Computed values

Within PBE+D3(BJ), neutral interstitial Ge (Ge_i) in ordered Sn0.5Ge0.5S2 in P3m1 (24-atom supercell, referenced to the pure elements) is found to have an E_form of 0.09 eV. Within DFT-HSE06, As substituting for Te (next to 4 Cd) in MgCd2Te3 in P3m1 (1 in 12) is found to have a calculated energy gap between occupied and unoccupied states of 0.000 eV.